Calculated properties

a Ge vacancy near the interface of pseudomorphic Ge on Si(001), 2.2 Å into the Ge from interface 1, at a site bonded to 4 Ge; HSE06 (remark: one site in one model; this method missed its lab check); vertical level above valence band of Ge (charge 0 to -1) 0.15 eV; relaxation energy after the vertical transition (charge 0 to -1) 0.11 eV; vertical level above valence band of Ge (charge -1 to 0) -0.07 eV; relaxation energy after the vertical transition (charge -1 to 0) 0.11 eV; mass-weighted displacement ΔQ between the charge states (0/-1) 2.8 amu^½ Å